anatase TiO2, Ti-site Y, charge +1, spin 1, about D2d symmetry, nucleus: Ti with 6 O at 1.83 to 2.14 Å, 2.14 Å from the atom with the most spin, mean of 4 alike | HSE06 (remark: a lower, rearranged state exists) | smallest-magnitude principal value of the ⁴⁷Ti hyperfine tensor: 1.18 MHz | principal value of A(⁴⁷Ti) with the second-largest magnitude: 1.41 MHz | ⁴⁷Ti hyperfine matrix eigenvalue with the largest absolute value: 1.49 MHz | core-polarization contribution to the ⁴⁷Ti isotropic hyperfine coupling: -0.47 MHz